Compound  Symmetry  Case  Theory  Remark  Substitution energy [eV]
monoclinic Te2Se  C2, monoclinic  point defect Br_{Se}, 1 of 8 replaced  PBEsol  -  0.01
tetragonal cesium superoxide  -  point defect Ba_{Cs}, 1 of 8 replaced  rSCAN  doubtful: it includes the strain energy of another functional's geometry  -3.73
orthorhombic SiGe  Imm2, orthorhombic  point defect P_{Ge} (next to 3 Ge and 1 Si), biaxially strained by -1% in the (001) plane ({10-10} in parent hexagonal indices), 1 out of 16 replaced  PBE  -  0.14
orthorhombic GeSiO4  Cmmm, orthorhombic  point defect Sb_{Si}, 1 of 4 replaced  MACE-MPA-0 (machine-learned potential)  -  4.75